Computed values

formula & symmetry & case & method & remark & result \\
\hline
one adsorbed manganese atom at a step with a triangular microfacet (B type) on the (0001) surface of hafnium & - & - & transition-state theory on RPBE with PBEsol's prefactor & the same calculation in r2SCAN+rVV10 missed its lab check on barriers; functionals disagree on its spin & rate per path of hopping on the terrace (25 °C) 4.7e+10 s⁻¹ \\
α-alumina & R-3c, rhombohedral & Zn_Al–F_O pair, charge +1, spin 1/2, about C1 symmetry, nucleus: F with 2 Al at 1.89 to 1.96 Å, part of the defect, 2.72 Å from the atom with the most spin & hybrid DFT (HSE06) & in a test radical the isotropic part was over 25% off the all-electron value & isotropic ¹⁹F hyperfine coupling a -14.4 MHz; axial ¹⁹F hyperfine coupling b (A∥ = a + 2b) 2.10 MHz \\
regular O atom (as a self-trapping site) near the interface of amorphous HfO2 on amorphous InGaZn4O7 & - & 3.6 Å deep in the a-HfO2 layer measured from interface 2, bonded to 3 Hf & hybrid DFT (HSE06) & one site in one model & net spin moment (charge state +1) 1 μB; largest Hirshfeld spin of one atom, on O (charge state +1) 0.80 μB \\
H-terminated Si(111) (apart from the reaction site) & - & band of the Si-H stretch of SiH bonded to three Si (2 modes per cell) beside the reacting site before the step SiHCl3(g) → SiHCl2* + Cl* (at two neighbouring top atoms (bare Si and bare Si)), computational cell 1.2 nm² in area & r2SCAN+rVV10 & not checked against measurements & infrared intensity (per cell, field normal to the surface) 28 km/mol \\